Computed values

* RbTbIn2I6 (R3): r²SCAN+rVV10 per-atom electron population of the occupied Rb(4p) states 6.0, normalized first moment of the occupied Rb 4p projected density of states about the VBM -10.85 eV, per-atom electron population of the occupied Tb(5d) states 1.8, per-atom electron population of the occupied In(5s) states 1.9, normalized first moment of the occupied In 5s projected density of states about the VBM -2.84 eV, per-atom electron population of the occupied In(5p) states 1.0